First-principles data

| crystal | symmetry | case | functional | ε<sub>s</sub> |
|---|---|---|---|---|
| K2MgBrClI2 | Immm | - | r2SCAN | 8.2 |
| barium hexafluorostannate (BaSnF6) | #225 | +0.8% biaxial strain in the (001) plane | PBEsol | 5.0 |
| CdAlGaSe3Te | P1 | -1.5% biaxial strain in the (100) plane | PBEsol | 10.6 |
| ordered Cs<sub>0.25</sub>K<sub>0.25</sub>Rb<sub>0.5</sub>MgP | I4mm, no. 107 | - | r2SCAN | 10.3 |